First-principles data

According to r²SCAN, interstitial gallium atom at a 90° Shockley partial dislocation in cubic Si [#227] (Burgers vector 1/6⟨112⟩, line along ⟨110⟩, glide plane (111), core structure: glide set, with the single-period reconstruction, one defect per 15.4 Å of line) has a shortest bond length of Ga at the dislocation core in the 0 charge state of 2.37 angstrom, a Löwdin charge on Ga at the dislocation core in charge state 0 of -0.07 e, a Hirshfeld-projected atomic moment of gallium at the dislocation core for defect charge 0 of 0.08 μB, a distance of the lowest-energy site from the dislocation core centre, charge state 0 of 0.9 angstrom and an excess Voronoi cell volume in the defect-free core at its preferred segregation site (charge state 0) of 0.7 %.